PBE with ACBN0's U's gives triclinic KSi2BS6 [P1, #1] a mean ACBN0 U_p of the most electronegative anion of 4.5 eV.